According to GFN1-xTB (tight binding), Ti3ZrS3Se5 [Cm] (at 8 GPa) (remark: doubtful: it relaxed to a cell whose proportions differ from the given one's by over 8%) has a V/N of 17 Å³ per atom.
According to PBEsol, NbVRu4Zn2 [P4/mmm, #123] (under uniaxial strain of +0.5% in the [110] direction) has a V/N of 14 Å³ per atom.
At the MACE-MPA-0 (machine-learned potential) level, Ti2Co4IrPt [P4/mmm, #123] shows a V/N of 13 Å³ per atom.
According to HSE06, MgCdZn2S4 [I-42m, #121] (+1.5% equibiaxial strain in (001)) has a V/N of 22 Å³ per atom.
At the vdW-DF level, Pd3Bi2Se2 [C2/m, #12] shows a V/N of 24 Å³ per atom.
At the PBEsol level, Rb3KZn2Pb2 [Pm, #6] shows a V/N of 38 Å³ per atom.
At the PBEsol level, In6C3N2 [R-3m, #166] shows a V/N of 16 Å³ per atom.
According to MACE-MPA-0 (machine-learned potential), YTaN2 [P3m1, #156] (P3m1 atomic arrangement with 12% mixed pairs) has a V/N of 12 Å³ per atom.